Computed values

With rev-vdW-DF2//r²SCAN+rVV10, we obtain for the etch step (*O)3SiCl + Cl2(g) → (*O)2SiCl2 + *OCl (Cl2 breaking the Si-O back bond) on amorphous SiO2 surface with a coverage of 4.1 OH/nm² (Si site with initial Si-O bond lengths of 1.61, 1.63 and 1.64 Å and Si-Cl of 2.01 Å, cleavage of the 1.64 Å bond, 1.45 nm² surface cell) (remark: not checked against measurements; one patch of a glass that a learned potential made; one site of one small amorphous model; the surface is metastable, as it has a lower form) a reactant adsorption energy (negative if bound) of -0.46 eV, an E_rxn (product minus isolated reactants) of 0.30 eV and a reaction energy from separated reactants to product at the most favorable site found of -0.22 eV.

Calculations on the reaction HfCl2* + 2 F* → Hf vacancy + HfF2Cl2(g) at a top Hf atom (originally bonded to 5 F and 1 O) on a-HfO2 surface, F surface density 6.7 nm⁻² (1.19 nm² surface cell) with rev-vdW-DF2//r²SCAN+rVV10 (remark: not checked against measurements; a state may be metastable; one patch of a glass that a learned potential made; the surface is metastable, as it has a lower form) yield an energy required for desorption of the etch product of 3.31 eV.

Calculations on an In atom (bonded to 5 O; 3.25 Å from the defect) at interstitial H (charge +1; as a hydroxyl; nearest metals Ga at 2.3 Å, Ga at 2.7 Å, Zn at 2.7 Å, In at 2.8 Å and Zn at 3.0 Å) in a-InGaZnO4 cooled at a rate of 270 × 10¹² K/s with HSE06 on r²SCAN geometries (remark: such values missed their lab check, which had only other elements; a learned potential made the glass) yield a ¹¹⁵In C_Q of 199 MHz.

Calculations on arsenic at a substitutional site paired with interstitial carbon (As(Si)–C(i)) in c-Si (charge 0, spin 1/2, about Cs symmetry, nucleus: Si with 4 Si at 2.32 to 2.36 Å, 3.32 Å from the atom with the most spin, mean of 2 alike) with DFT-HSE06 (remark: sensitive to the k-mesh; the isotropic part lacks core polarization) yield a ²⁹Si principal hyperfine coupling constant (smallest in magnitude) of -23.7 MHz, a ²⁹Si principal hyperfine coupling constant (intermediate in magnitude) of -24.3 MHz and a largest-magnitude principal value of the ²⁹Si hyperfine tensor of -37.8 MHz.

With DD-r²SCAN, we obtain for aluminum replacing zirconium (AlZr) in m-O2Zr (lowest-energy configuration for each charge state) (remark: not checked against measurements) a relaxation volume for q = -1, EF at the VBM of -3.5 Å3, a relaxation volume for q = -1, EF at the CBM of -3.9 Å3, a rate of change of the formation energy with equibiaxial tensile strain in (001), charge -1, Fermi level at the top of the valence band of 157 meV/% and a strain derivative of the defect formation energy under uniaxial tension along [100], charge state -1, Fermi level at the VBM of -14 meV/%.

With ωB97M-V//r²SCAN+rVV10, we obtain for the reaction N-H* + Mo(NtBu)2(NMe2)2 → N-Mo(NtBu)2(NMe2)* + HNMe2 (Mo(NtBu)2(NMe2)2 = bis(tert-butylimido)bis(dimethylamido)molybdenum) at a full inhibitor layer of acetylacetone (enol) (bound by Hacac + NH2* → C5H7O2* + NH3; 3.4 per nm²), less one molecule per cell, on NH2/NH-terminated amorphous Si3N4 (4.3 NH2/nm², 4.3 NH/nm²) (1.16 nm² supercell) (remark: not checked against measurements; its edge-sharing tetrahedra may be unusually reactive; one patch of a glass that a learned potential made; the slab has a lower form) a final-state energy with products adsorbed, relative to reactants at infinite separation of 1.57 eV and an energy of the separated products relative to the separated reactants of 1.20 eV.

Calculations on an N atom (bonded to 3 C and Sn; one of 2 alike) of gaseous bis(1-dimethylamino-2-methyl-2-propoxo)tin (Sn(dmamp)2) (isolated, in vacuum) with r²SCAN+rVV10 yield a min. N-C bond distance of 1.46 Å, a N-C bond length (max) of 1.47 Å and a bond length d(N-Sn) of 2.54 Å.

Calculations on a (101) twin boundary containing interstitial H atoms in TiSi2 (Strukturbericht C54) (areal solute density 1.24 atoms/nm², lattice parameters ordered a < b < c) with r²SCAN + Landauer transport (remark: this method missed its lab check on pure metals' clean boundaries; the solute hardly binds there; the solute's site lies off the boundary plane; may not be converged) yield a solute contribution to the specific grain boundary resistance of 0.1 fΩ m², a resistance-area product of 1.08 fΩ m², a R̄ of 41.0 % and a Landauer conductance per unit cross-sectional area of 0.3794 ×10¹⁵ S/m².

Calculations on the aqueous-phase attack of the OH⁻ ion that cleaves the Si–N bond of Si(NH2)F2-N(SiH3)2 (a cluster representing silicon nitride) (1 M etchant, 3 more waters treated explicitly, associative channel) with PBE0-D3(BJ)/SMD//B3LYP-D4 (remark: this method missed its lab check; in ωB97M-V/SMD it lies below a neighboring minimum, so is no barrier from that side) yield a Gibbs free energy of the fourth transition state (H transfer) relative to the separated reactants at 25 °C of 1.3 kJ/mol.

Calculations on chd adsorbed on Ru(0001) precovered with 1.9 C6H6 per nm² (1.59 nm² cell, chd: 1,3-cyclohexadiene) with rev-vdW-DF2 (remark: this method missed its lab check on clean surfaces) yield an Ead (negative = bound) of -1.80 eV.

With rev-vdW-DF2, we obtain for Mo(cyclo[CCHCHCHCH]) adsorbed on Mo/N-terminated β-Mo2N(001) a shortest bond from adsorbate Mo to surface Mo of 2.55 Å, a shortest C–Mo bond length between adsorbate and surface of 2.15 Å, a max. Mo-C bond length (adsorbate) of 2.40 Å and a max. C-C bond length (adsorbate) of 1.46 Å.

Calculations on an O atom (bonded to 3 In at 2.03 to 2.08 Å) in amorphous 3:1:2 indium-gallium-zinc oxide (defect-free quenched configuration #3) with LAK on r²SCAN geometries (remark: such values missed their lab check; a learned potential made the glass) yield a ¹⁷O C_Q of 4.31 MHz.